Calculations on the orthorhombic CaSc2O4(001)/tetragonal MnF2(100) interface with r2SCAN+rVV10 with HSE06 band edges yield an Ev(CaSc2O4) - Ev(MnF2) of -0.16 eV and an Ec(CaSc2O4) - Ec(MnF2) of 0.22 eV.
With r2SCAN+rVV10 with HSE06 band edges, we obtain for the cubic Ge(100)/cubic SnF3(100) interface an Ev(Ge) - Ev(SnF3) of 3.03 eV and an Ec(Ge) - Ec(SnF3) of -0.27 eV.
With r2SCAN+rVV10 with HSE06 band edges, we obtain for the SnSe(100) (Pnma)/MoSi2-type OsAl2(110) interface an Ev(SnSe) - Ev(OsAl2) of -0.49 eV and an Ec(SnSe) - Ec(OsAl2) of -0.54 eV.
Calculations on the chalcopyrite MgGeAs2(100)/cubic GaAs(100) interface, fit 2 with HSE06 hybrid DFT (remark: not checked against measurements) yield an Ev(MgGeAs2) - Ev(GaAs) of -0.29 eV and an Ec(MgGeAs2) - Ec(GaAs) of -0.10 eV.